Calculated properties

When Ca2In2S5 [P-3m1] is calculated with DFT (r2SCAN), the ΔE_f is -1.49 eV per atom.